Calculated properties

At the HSE06 on r2SCAN geometries level, a Ga atom (bonded to 4 O at 1.85 to 1.90 Å) (the lower in coupling of 2 such) in am-Ga2O3 (quenched, defect-free, sample ID 2) (remark: such values missed their lab check; a learned potential made the glass) shows a C_Q (e²qQ/h) of ⁷¹Ga of 15.9 MHz.
At the LAK on r2SCAN geometries level, a Ga atom (bonded to 4 O; 2.87 Å from the defect) at interstitial H (charge +1; as a hydroxyl; nearest metals Zn at 2.4 Å, In at 2.5 Å, In at 2.8 Å, Ga at 2.9 Å and Zn at 2.9 Å) in amorphous In-Ga-Zn oxide (In:Ga:Zn = 1:3:2) (remark: such values missed their lab check; a learned potential made the glass) shows a C_Q (e²qQ/h) of ⁷¹Ga of 33.1 MHz.
According to r2SCAN, a Ga atom (bonded to 4 O; 3.33 Å from the defect) at an O vacancy (charge +2; the missing O was bonded to 1 In, 1 Ga and 1 Zn; nearest metals Zn at 2.0 Å, In at 2.3 Å, Ga at 2.9 Å, Zn at 3.2 Å and Ga at 3.3 Å) in low-density amorphous structure of InGaZnO4 at 4.75 grams per cubic centimetre (remark: such values missed their lab check; a learned potential made the glass) has a C_Q (e²qQ/h) of ⁷¹Ga of 13.9 MHz and an EFG asymmetry parameter η of 0.66.
At the r2SCAN level, a Ga atom (bonded to 4 O; 2.64 Å from the defect) at an O vacancy holding two H (charge +2; as one H on metal and a hydroxyl; the missing O was bonded to 3 Ga; nearest metals Ga at 2.0 Å, Ga at 2.2 Å, Ga at 2.6 Å, Ga at 3.2 Å and Ga at 3.4 Å) in amorphous In-Ga-O with In:Ga = 1:5 (remark: such values missed their lab check; a learned potential made the glass) shows a C_Q (e²qQ/h) of ⁷¹Ga of 15.1 MHz and an EFG asymmetry parameter η of 0.65.